Calculated properties

Calculations on an O atom (bonded to 3 In and 1 Zn at 2.10 to 2.19 Å) in amorphous In-Zn oxide (In:Zn = 2:1) (defect-free, quenched sample 3) with r²SCAN (remark: such values missed their lab check; a learned potential made the glass) yield a nuclear quadrupole coupling constant C_Q of ¹⁷O of 3.39 MHz and an electric-field-gradient (EFG) asymmetry η of 0.42.

With r2SCAN+rVV10, we obtain for O2 adsorbed on β-Si3N4(0001) with 6.0 Si-H and 6.0 NH per nm² (coverage 0.67 per nm², intact) (remark: at best metastable, as a reacted form is lower in r2SCAN+rVV10; a bond of the surface opens) a shortest O(adsorbate)-Si(surface) bond length of 1.67 Å, a length of the shortest N-H···O H-bond, measured from the surface H atom to the acceptor of 2.03 Å and a maximum adsorption-induced O–O bond length change of 0.338 Å.

With rev-vdW-DF2, we obtain for an ordered monolayer of the phosphonic acid C11H23O3P (R-PO(OH)2 → RPO3H* + ½ H2, R = undec-10-enyl) on pristine Pt(111) (molecular coverage 3.75 nm⁻², 1 per periodic cell) (remark: this kind of calculation missed its lab check) a monolayer thickness (top atom of the uncoated surface to top atom of the molecules, excluding H) of 12.2 Å.

Calculations on Ga in solid solution in tantalum(III) nitride (TaN) (space group P-62m, no. 189) (chemical-potential range limited by precipitation of the pure elements or by vacancies forming spontaneously, without other compounds as competing phases) with optB86b-vdW on r2SCAN geometries (remark: not checked against measurements; may not be converged with the cell's size; this route is in doubt) yield an activation energy for interstitial diffusion at equilibrium under Ta-rich conditions, referenced to the most stable site of 7.51 eV and an activation energy for interstitial diffusion at equilibrium under N-rich conditions, referenced to the most stable site of 10.19 eV.